{"formula": "BSiGeAs", "sg": "P-4", "case": "2 + 2 superlattice", "xc": "HSE", "calculated band gap [eV]": 0.59}
{"formula": "Pd2In3", "sg": "P-3m1", "xc": "GGA-PBEsol", "density of states within about 0.4 eV of the Fermi level [states/eV per atom]": 0.282}